Computed values

| Crystal | Space group | System | Method | Result |
|---|---|---|---|---|
| Ru2ZnAl3 | P4/mmm | (101) slab, 11.7 Å slab | DFT (r2SCAN) | E_vac − EF 3.89 eV |
| Hf5Ti2C3N4 | R3m | - | DFT-PBEsol | average DOS within approximately ±0.4 eV of the Fermi level 0.272 states/eV per atom |
| Ca2Rh3Al | R-3m | neutral Al-on-Ca antisite defect, 24-atom supercell | rev-vdW-DF2 | average DOS within approximately ±0.4 eV of the Fermi level 0.658 states/eV per atom |
| chalcopyrite copper aluminum selenide | I-42d | - | TASK | directionally averaged hole effective mass (harmonic mean) 0.747 mₑ |